DFT results

Q: What does r²SCAN give for MgZn3Se2Te2 in Cmm2, No. 35?
A: The harmonic average of the effective mass of holes over crystal directions is 0.308 m_e and the median optical excitation energy is 5.416 eV.

Task: estimate the LDA result for Y4Ge3 in I-43d, No. 220 (1.5 GPa).
Answer: average DOS within approximately ±0.4 eV of the Fermi level 0.426 states/eV per atom

Q: What does HSE06 give for Lu4SiSe3 in I4/mmm, No. 139 (remark: doubtful: it includes the strain energy of another functional's geometry)?
A: The formation energy from the elements is -1.62 eV/atom.

Q: What does r²SCAN give for TaPd in P4/nmm, No. 129?
A: The calculated band-gap energy is 0.00 eV.

Q: What does PBEsol give for VRuCoSi3 in Pmm2, No. 25?
A: The formation energy from the elements is -0.42 eV/atom.

Task: estimate the SevenNet-0 (machine-learned potential) result for In3Ga2N3Sb2 in Imm2, No. 44 (remark: without LO-TO splitting).
Answer: highest phonon wavenumber at q = 0 (without LO–TO splitting) 512 cm^-1

Task: estimate the PBEsol result for SrPtO3 in Imma, No. 74.
Answer: volume per atom 12.4 Å³/atom

Q: What does r²SCAN give for CsKIn2Pb2 in P4mm, No. 99?
A: The calculated band-gap energy is 0.00 eV.